Calculated properties

sulfur at the Σ9 (114)[1-10] symmetric tilt grain boundary in bcc tungsten, most stable site, solute coverage of 1 atom per 0.85 nm² by r2SCAN meta-GGA → shortest S-W distance from the solute 2.34 Å, Bader charge of the S solute -1.21 e, Voronoi volume of the S solute 14.4 Å³